Formula & Case & Functional & Remark & Result \\
\hline
NH2/NH-terminated β-Si3N4(0001) (6.0 and 6.0 nm⁻², respectively) & reaction N-H* + N-Si(NH2)3* → (N)2Si(NH2)2* + NH3 (condensation; following N-H* + SiCl4 → N-SiCl3* + HCl and then N-SiCl3* + NH3 → N-SiCl2(NH2)* + HCl and then N-SiCl2(NH2)* + NH3 → N-SiCl(NH2)2* + HCl and then N-SiCl(NH2)2* + NH3 → N-Si(NH2)3* + HCl; the grafted Si is bonded to one NH of the surface), simulation cell of area 1.50 nm² & r2SCAN+rVV10 & - & TS bond length of the new H-N bond 1.05 Å; TS bond length of the new Si-N bond 3.06 Å; saddle-point distance R(N···H) of the bond broken in the reaction 1.91 Å; saddle-point distance R(Si···N) of the bond broken in the reaction 1.82 Å; lower bound for the imaginary frequency ν‡ at the saddle point 296 cm^-1 \\
hydroxylated α-Al2O3(0001), with 15.3 bridging OH per nm² & reaction O-H* + O-SiH(NMe2)2* → (O)2SiH(NMe2)* + HNMe2 (later ligand exchange; following O-H* + SiH(NMe2)3 → O-SiH(NMe2)2* + HNMe2; the grafted Si is bonded to one O of the surface), 1.37 nm² cell & r2SCAN+rVV10 & - & transition-state interatomic distance of the H–N bond made in the reaction 1.07 Å; transition-state interatomic distance of the Si–O bond made in the reaction 2.01 Å; R(O-H) in the transition-state geometry, bond broken 1.53 Å; R(Si-N) in the transition-state geometry, bond broken 1.95 Å; lower bound on the imaginary vibrational wavenumber of the transition state 818 cm^-1 \\
hydroxylated bixbyite In2O3(111), OH_br density = 3.4 nm⁻² (br = bridging) & reaction O-H* + Sn(tBu)(NMe2)3 → O-Sn(tBu)(NMe2)2* + HNMe2 (first ligand exchange), surface supercell of 1.78 nm² & r2SCAN+rVV10 & - & transition-state interatomic distance of the H–N bond made in the reaction 1.36 Å; transition-state interatomic distance of the Sn–O bond made in the reaction 2.19 Å; R(O-H) in the transition-state geometry, bond broken 1.14 Å; R(Sn-N) in the transition-state geometry, bond broken 2.21 Å; lower bound on the imaginary vibrational wavenumber of the transition state 138 cm^-1 \\
hydroxylated m-HfO2(-111) with 2.3 terminal and 2.3 bridging OH per nm² & reaction O-H* + O-SiH2(NEt2)* → (O)2SiH2* + HNEt2 (later ligand exchange; following O-H* + SiH2(NEt2)2 → O-SiH2(NEt2)* + HNEt2; the grafted Si is bonded to one O of the surface), simulation cell of area 1.31 nm² & r2SCAN+rVV10 & other bonds change too & TS bond length of the new H-N bond 1.37 Å; TS bond length of the new Si-O bond 1.93 Å; saddle-point distance R(O···H) of the bond broken in the reaction 1.17 Å; saddle-point distance R(Hf···N) of the bond broken in the reaction 3.27 Å; saddle-point distance R(Si···N) of the bond broken in the reaction 1.85 Å; lower bound for the imaginary frequency ν‡ at the saddle point 688 cm^-1 \\